We ran r2SCAN on a neutral La-on-Lu antisite (site 1 of 2) in La3LuO6 (R-3) (40-atom cell) and found that its theoretical max. energy gap near EF is 4.054 eV and its theoretical energy gap between occupied and unoccupied states is 4.054 eV. When a neutral Mn-on-In antisite in MnCu4In (P63mc) (36-atom cell, from the pure elements) is calculated with HSE06 (remark: doubtful: it includes the strain energy of another functional's geometry), the formation energy is 0.54 eV.